Simulation summary

SCAN gives a neutral argon interstitial defect (Ar<sub>i</sub>) in SnPtS<sub>4</sub> in P3m1, no. 156 (24-atom supercell, elemental reference states) (remark: doubtful: it includes the strain energy of another functional's geometry) a defect formation energy of 2.46 eV.

GGA-PBEsol gives TiAuAl(110) in F-43m, no. 216 (6.4 Å thick) a work function Φ of 4.23 eV.

r²SCAN+SOC predicts that the (110) surface of Ir2ZnAl in Fm-3m (8.5 Å film) has a work function Φ of 4.97 eV.

r²SCAN+rVV10 predicts that Co<sub>2</sub>PtNi<sub>2</sub>(10-11) in R-3m, no. 166 (6.7 Å thick) has a density of electronic states g(E) within roughly 0.2 eV on either side of the Fermi level of 0.971 states/eV per atom, a spin polarization near the Fermi level of -66.49 % and a largest local magnetic moment (spin contribution) of 2.161 μ_B.

GGA-PBEsol gives NdTeCl in P4/nmm a V/N of 26.1 Å³/atom.

GGA-PBEsol gives Ni<sub>6</sub>Zn<sub>2</sub>N in Fm-3m, no. 225 an isotropic Poisson ratio (VRH) of 0.356, a polycrystalline longitudinal sound velocity of 5.830 km s⁻¹, a transverse elastic wave velocity in the polycrystal of 2.754 km s⁻¹ and an elastic-constant Debye temperature T<sub>D</sub> of 422.7 K.

HSE predicts that scandium replacing zirconium (ScZr) in Hf<sub>3</sub>Zr<sub>3</sub>FeBi<sub>2</sub> in P31m, no. 157 (substitution level 1/9) has a substitutional energy of -0.72 eV.

HSE gives lead replacing phosphorus (PbP) (site 4 of 5) in ordered NbAs<sub>0.125</sub>P<sub>0.875</sub> in Amm2, no. 38 (substitution level 1/14) a density of electronic states g(E) within roughly 0.4 eV on either side of the Fermi level of 0.232 states/eV per atom.

SevenNet-l3i5 (machine-learned potential) gives Co3Ni4Cu in P4mm an elastic stiffness constant C<sub>44</sub> of 112.1 GPa and an isotropic Poisson ratio (VRH) of 0.304.

HSE predicts that a (100)-oriented surface of MoNb$_3$CN$_2$ in Immm (6.5 Å thick film) (remark: doubtful: it includes the strain energy of another functional's geometry) has a surface formation energy of 1.86 J m⁻².

DFT-LDA gives SrPd<sub>2</sub>P<sub>4</sub>(100) in I4/mmm, no. 139 (10.3 Å thick) a density of electronic states g(E) within roughly 0.2 eV on either side of the Fermi level of 0.181 states/eV per atom.

HSEsol predicts that SrPdAl<sub>3</sub>(100) in I4mm, no. 107 (8.7 Å thick) has a work function Φ of 3.79 eV.